Crystal & Space group & Case & Functional & Remark & Result & experiment \\
\hline
V3Si5Ge & C2 & - & r2SCAN-L & - & density of states within about 0.4 eV of the Fermi energy 0.465 states/eV per atom; mixing energy relative to VGe2 and VSi2 in the P6222 structure 18.73 meV/atom & - \\
Ga3Hf2N3Zr4 & No. 1 & - & DFT-PBEsol & - & density of states within about 0.4 eV of the Fermi energy 0.367 states/eV per atom; GH 102.1 GPa; Young's modulus (Voigt–Reuss–Hill average) 252.1 GPa; maximum phonon frequency at Γ (simulation cell) 550.3 cm-1; mixing energy relative to Hf2GaN and Zr2GaN in the R3m structure -1.138 meV/atom; VRH Poisson's ratio 0.235 & - \\
AsMo & No. 187 & - & DFT-r2SCAN & - & density of states within about 0.4 eV of the Fermi energy 0.454 states/eV per atom; GH 117.4 GPa; Young's modulus (Voigt–Reuss–Hill average) 293.6 GPa; C11 295.0 GPa; C12 108.7 GPa; C13 145.1 GPa & - \\
Al4Nb3Ti3W2 & No. 139 & - & DFT-HSE06 & - & density of states within about 0.4 eV of the Fermi energy 0.460 states/eV per atom; GH 53.24 GPa; Young's modulus (Voigt–Reuss–Hill average) 144.3 GPa; maximum phonon frequency at Γ (simulation cell) 344.6 cm-1; mixing energy relative to Ti3WAl2 and Nb3WAl2 in the P4/mmm structure -13.06 meV/atom; VRH Poisson's ratio 0.355 & - \\
LaNbRu3Ta & No. 139 & - & HSE03 & - & density of states within about 0.4 eV of the Fermi energy 0.486 states/eV per atom & - \\
AuRh3Zn2 & No. 123 & - & DFT-r2SCAN & - & density of states within about 0.4 eV of the Fermi energy 1.027 states/eV per atom; maximum phonon frequency at Γ (simulation cell) 253.5 cm-1 & - \\
PtS2SeSnTe & No. 1 & - & rVV10 & - & density of states within about 0.4 eV of the Fermi energy 0.219 states/eV per atom; GH 19.21 GPa; Young's modulus (Voigt–Reuss–Hill average) 49.42 GPa; maximum phonon frequency at Γ (simulation cell) 272.6 cm-1; mixing energy relative to Pt2S2SeTe and Sn2S2SeTe in the Pm structure -10.56 meV/atom; VRH Poisson's ratio 0.286 & - \\
Al2Mg2Ni3Pd & No. 107 & - & DFT-r2SCAN & - & density of states within about 0.4 eV of the Fermi energy 0.450 states/eV per atom; maximum phonon frequency at Γ (simulation cell) 354.1 cm-1; mixing energy relative to MgNi2Al and MgPd2Al in the P4/mmm structure 13.04 meV/atom & - \\
CrNb2CN2 & Immm & +1.5% biaxial strain in the (010) plane & DFT-PBEsol & - & density of states within about 0.4 eV of the Fermi energy 0.475 states/eV per atom; maximum phonon frequency at Γ (simulation cell) 699.6 cm-1; maximum spin magnetic moment on a single atom 2.034 μ_B; half-trace of the in-plane stress tensor (compression negative) 8.056 GPa & - \\
InRh4V4Zn3 & No. 107 & - & optPBE-vdW & doubtful: it relaxed to a cell whose proportions differ from the given one's by over 8% & density of states within about 0.4 eV of the Fermi energy 0.828 states/eV per atom; mixing energy relative to VRhZn and VRhIn in the P4/nmm structure 27.15 meV/atom & - \\
Sc3NiAl4 & Im-3m & - & WC & - & density of states within about 0.4 eV of the Fermi energy 0.684 states/eV per atom & - \\
Ni6In5Sn & R32 & - & BEEF-vdW & - & density of states within about 0.4 eV of the Fermi energy 0.569 states/eV per atom; mixing energy relative to NiSn and NiIn in the P63/mmc structure -0.836 meV/atom & - \\
Ti2CN & P-3m1 & - & SCAN & - & density of states within about 0.4 eV of the Fermi energy 0.269 states/eV per atom & - \\
C3NbTaV & No. 99 & - & DFT-r2SCAN & - & density of states within about 0.4 eV of the Fermi energy 0.435 states/eV per atom & - \\
HfO8TiW2 & No. 44 & - & DFT-r2SCAN & - & density of states within about 0.4 eV of the Fermi energy 0.379 states/eV per atom & - \\
FeB-type BTi & - & - & DFT-PBEsol & - & density of states within about 0.4 eV of the Fermi energy 0.542 states/eV per atom; GH 199.9 GPa; Young's modulus (Voigt–Reuss–Hill average) 459.4 GPa; VRH Poisson's ratio 0.149; isotropic aggregate VP 10.17 km/s; vt (polycrystal) 6.532 km/s & Young's modulus = 467 GPa (whisker) \\
P5Ta3 & No. 63 & +1.5% equibiaxial strain in (010) & DFT-PBEsol & doubtful: this method may have relaxed the cell to another structure than the given one & density of states within about 0.4 eV of the Fermi energy 0.428 states/eV per atom; strain-induced change in total energy 4.855 meV/atom; half-trace of the in-plane stress tensor (compression negative) 2.919 GPa & - \\
C2PTa3 & No. 194 & - & N12 & - & density of states within about 0.4 eV of the Fermi energy 0.351 states/eV per atom & - \\
CdMg2Pd3Zn2 & No. 71 & - & HISS & - & density of states within about 0.4 eV of the Fermi energy 0.212 states/eV per atom; mixing energy relative to Mg3Pd3Zn2 and Cd3Pd3Zn2 in the Immm structure -16.84 meV/atom & - \\
CMoV & No. 122 & - & DFT (LDA) & - & density of states within about 0.4 eV of the Fermi energy 0.701 states/eV per atom & - \\
PdTeSe & P21/c & +0.8% uniaxial strain along [010] & v2-sregTM & - & density of states within about 0.4 eV of the Fermi energy 0.542 states/eV per atom & - \\
C6Hf2MoTa3 & No. 164 & - & AM05 & - & density of states within about 0.4 eV of the Fermi energy 0.333 states/eV per atom & - \\
AuInLaZn2 & No. 22 & - & optB86b-vdW & - & density of states within about 0.4 eV of the Fermi energy 0.636 states/eV per atom & - \\
In2NSb & No. 115 & - & vdW-DF-cx & - & density of states within about 0.4 eV of the Fermi energy 0.465 states/eV per atom & - \\
PdPt7Si4 & No. 121 & - & DFT-PBEsol & - & density of states within about 0.4 eV of the Fermi energy 0.279 states/eV per atom; GH 77.27 GPa; Young's modulus (Voigt–Reuss–Hill average) 208.0 GPa; maximum phonon frequency at Γ (simulation cell) 435.9 cm-1; mixing energy relative to Pt2Si and Pd2Si in the I4/mmm structure -4.843 meV/atom; VRH Poisson's ratio 0.346 & - \\
Ag2In2SSe3 & No. 6 & - & MS0 & - & density of states within about 0.4 eV of the Fermi energy 0.064 states/eV per atom; mixing energy relative to AgInS2 and AgInSe2 in the Pmn21 structure 0.060 meV/atom & - \\
C3S2SeY6 & No. 12 & - & rev-vdW-DF2 & - & density of states within about 0.4 eV of the Fermi energy 0.158 states/eV per atom & - \\
pyrite-type P2Si & No. 205 & - & DFT-HSE06 & - & density of states within about 0.4 eV of the Fermi energy 0.079 states/eV per atom & - \\
CuInGa4O8 & F-43m & - & DFT-r2SCAN & - & density of states within about 0.4 eV of the Fermi energy 0.469 states/eV per atom; maximum phonon frequency at Γ (simulation cell) 722.9 cm-1; maximum spin magnetic moment on a single atom 0.077 μ_B & - \\
HfZrTi2Ge2Si6 & C2 & - & MS2 & - & density of states within about 0.4 eV of the Fermi energy 0.342 states/eV per atom & - \\
Al2Mn & No. 123 & - & r2SCAN-L & - & density of states within about 0.4 eV of the Fermi energy 0.517 states/eV per atom; spin polarization near the Fermi level -19.40 %; maximum spin magnetic moment on a single atom 1.761 μ_B & - \\
F6NbV & No. 139 & uniaxial strain ∥ [110]: -0.5% & PBEsol+SOC & - & density of states within about 0.4 eV of the Fermi energy 0.522 states/eV per atom; maximum spin magnetic moment on a single atom 2.270 μ_B; maximum magnitude of the site-projected orbital moment 0.119 μ_B & - \\